Computed values

cluster of 5 Co atoms on the clean (100) surface of distorted cubic TaN, lowest form found, unreacted with the surface by RPBE (remark: the same calculation in r2SCAN+rVV10 missed its lab check; the intact adatom is only metastable; a soft, vacancy-free slab, unlike the real crystal) → island binding energy per atom with respect to well-separated adatoms (> 0 if bound) 0.72 eV, detachment energy of one atom to an isolated adatom 1.24 eV
Sn_6 on H-terminated Si(100)-(2×1), one H per dimer atom, lowest form found, unreacted with the surface by rev-vdW-DF2 (remark: the same calculation in r2SCAN+rVV10 missed its lab check; the intact adatom is only metastable) → island binding energy per atom with respect to well-separated adatoms (> 0 if bound) 1.61 eV